Calculated properties

## Ga3AlSb3As in Amm2, +1.2% biaxial strain in the (001) plane
LDA results
elastic strain energy: 2.167 meV atom⁻¹
direction-averaged in-plane stress σip (positive for tension): 1.050 GPa

## B3 BeSe, uniaxial [110] strain of +2%, laterally clamped
LDA results
elastic strain energy: 3.112 meV atom⁻¹
uniaxial stress (+ tensile, − compressive): 3.170 GPa

## PdPtSe2S2 in No. 4, +1.5% [100] uniaxial strain
rev-vdW-DF2 results
elastic strain energy: 2.030 meV atom⁻¹
uniaxial stress (+ tensile, − compressive): 2.086 GPa

## iron gallium sulfide FeGa2S4, two-dimensional crystal, biaxial in-plane strain ε = +2.25%
MACE-MPA-0 (machine-learned potential) results
elastic strain energy: 7.074 meV atom⁻¹
avg. in-plane σ2D (tension > 0): 2.950 N/m

## BaFCl in No. 129, ε_biax = -1.5% in the (100) plane, all other strains zero
PET-OMat-S (machine-learned potential) results
elastic strain energy: 3.393 meV atom⁻¹
direction-averaged in-plane stress σip (positive for tension): -1.546 GPa

## Cu-Zr compound CuZr in No. 8, ε_biax = +3% in the (010) plane, all other strains zero
MACE-MPA-0 (machine-learned potential) results
elastic strain energy: 20.32 meV atom⁻¹
direction-averaged in-plane stress σip (positive for tension): 5.804 GPa

## mercury zinc sulfide HgZnS2 in No. 186, +2.25% [1-100]/[0001] shear strain
PET-MAD-S 1.6 (machine-learned potential) results
elastic strain energy: 0.664 meV atom⁻¹
tangential stress: 0.414 GPa

## Ti-Co-Al compound Ti2Co3Al3 in No. 115, +1.5% (001) biaxial strain
PET-OMat-S (machine-learned potential) results
elastic strain energy: 3.175 meV atom⁻¹
direction-averaged in-plane stress σip (positive for tension): 2.450 GPa

## potassium tantalum niobium oxide K2TaNbO6 in No. 160, -2.25% (0001) biaxial strain
LDA results
elastic strain energy: 14.35 meV atom⁻¹
direction-averaged in-plane stress σip (positive for tension): -8.322 GPa

## T-La2CuO4 in I4/mmm, +3% biaxial strain in the (001) plane
TPSS results
elastic strain energy: 16.80 meV atom⁻¹
direction-averaged in-plane stress σip (positive for tension): 6.595 GPa

## CdMgPI in No. 156, -1% (0001) biaxial strain
PBEsol+D3(BJ) results
elastic strain energy: 2.184 meV atom⁻¹
direction-averaged in-plane stress σip (positive for tension): -1.298 GPa

## barium hafnium iron silicide BaHfFe2Si2 in No. 99, +0.8% (100) biaxial strain
SevenNet-0 (machine-learned potential) results
elastic strain energy: 0.811 meV atom⁻¹
direction-averaged in-plane stress σip (positive for tension): 0.783 GPa